DFT results

1. VRu3Ir2(100) slab in No. 1: DFT-r2SCAN surface energy 3.0 J/m2
2. YRh2(10-10) slab in No. 194: RPBE (remark: on (10−10), next to Rh and Y) barrier to splitting gaseous N2 in RPBE 0.51 eV, barrier to splitting adsorbed N2 in RPBE 1.42 eV, transition-state energy for splitting N2 in RPBE 0.51 eV, energy of N2's fragments side by side in RPBE 0.13 eV
3. Rb4Dy3BiO8 in P63/mmc: DFT-HSE06 (remark: 4f moments left out) net moment 0.0 μB/atom
4. Sn5V6O24 in No. 1: DFT-HSE06 computed least direct gap 3.38 eV, computed band gap with spin-orbit coupling 3.37 eV
5. Mg3C4H4Cl6 in P-1: DFT-HSE06 computed least direct gap 3.26 eV
6. Zr2TaRe3 in R-3m: DFT-r2SCAN shear modulus 76 GPa, Young's modulus 205 GPa
7. La7Cu16TaO32 in P2: r2SCAN+U (remark: the magnetic order is undecided) net moment 0.2 μB/atom
8. BeInAl2AsSe4 in No. 1, nitrogen substitutional on selenium (N_Se): r2SCAN+rVV10, against HSE06's band edges N's acceptor level above the valence-band top 0.57 eV, defect's deepest level, from the nearer band edge 0.57 eV
9. MgCdTa4O12 in No. 65: DFT-HSE06 energy of formation -2.8 eV/atom
10. Na2MgSiS4 in No. 121: r2SCAN+rVV10 mean surface energy of the equilibrium shape 0.46 J/m², share of the equilibrium shape on its main form of face 44 %, flatness of the equilibrium shape 1, elongation of the equilibrium shape 2.25, sphericity of the equilibrium shape 0.86, formation energy of a 5 nm particle -1.213 eV per atom
11. HfTaNbC3 in No. 156: DFT-r2SCAN net moment 0.0 μB/atom
12. SrNiO3 in Pbca: r2SCAN+U net moment 0.0 μB/atom
13. CsPt3Ga4 in P4/mmm: DFT-r2SCAN computed band gap 0.0 eV
14. In8SbP7 in No. 216: r2SCAN+rVV10 volume 27 Å³/atom
15. LiFeO2(10-10) slab in No. 186: DFT-r2SCAN work function 4.4 eV
16. HgCdS2 in I-42d: r2SCAN+rVV10 shear modulus 15 GPa, Young's modulus 41 GPa
17. MgHgTe2 in P-4m2: HSE06 with spin-orbit coupling excess of the least direct gap over the band gap by HSE06 with spin-orbit coupling 0.00 eV, narrowing of HSE06's band gap by spin-orbit coupling 0.28 eV
18. TiFeGe in Pnma, no spin: DFT-r2SCAN density 7.13 g/cm³, cohesive energy 4.79 eV/atom, states at Fermi level 0.141 per eV per atom
19. Cs2LiAlTe2Br2 in No. 13: r2SCAN+rVV10 volume 37 Å³/atom
20. Cs2GaAlSe4(130) slab in No. 5: DFT-r2SCAN surface energy 0.2 J/m2
21. Tm4RuPt11 in No. 83: DFT-r2SCAN density 18.24 g/cm³, energy above competing phases 45 meV/atom, states at Fermi level 0.67 per eV per atom
22. Ba8Ga3 in No. 2: DFT-PBEsol bulk modulus 16 GPa
23. Na3NiAu2Bi3 in No. 189: DFT-r2SCAN density 9.17 g/cm³, energy above competing phases 54 meV/atom, cohesive energy 2.65 eV/atom, states at Fermi level 0.38 per eV per atom
24. Na2HgGeO4 in Pmn21: DFT-HSE06 computed band gap 2.8 eV
25. GdZr6WO16 in I-4m2: DFT-r2SCAN energy of formation -3.5 eV/atom
26. NaOH·H2O in Pbca: r2SCAN+rVV10 density 1.89 g/cm³, cohesive energy 3.60 eV/atom; vs measured: density 1710 kg/m³
27. NaLi3Mg4Sb4O16 in No. 5: DFT-r2SCAN density 4.56 g/cm³, energy above competing phases 39 meV/atom, cohesive energy 4.58 eV/atom
28. Ca3Pb4Se7 in No. 146: r2SCAN+rVV10 density 6.41 g/cm³, energy above competing phases 17 meV/atom, cohesive energy 4.07 eV/atom
29. ilmenite-type ZnTiO3 in No. 148: NEVPT2 energy of Ni²⁺'s ³T2 band 0.97 eV, energy of Ni²⁺'s ³T1(F) band 1.65 eV, energy of Ni²⁺'s ³T1(P) band 3.27 eV
30. Ba2Ca3Si2N6 in No. 2: DFT-r2SCAN computed least direct gap 2.50 eV
31. In2(CN2)3 in No. 204: DFT-r2SCAN density 4.23 g/cm³, energy above competing phases 67 meV/atom, cohesive energy 5.09 eV/atom
32. NiRhAl2(331) slab in No. 225, NSP calculation: DFT-PBEsol work function 4.7 eV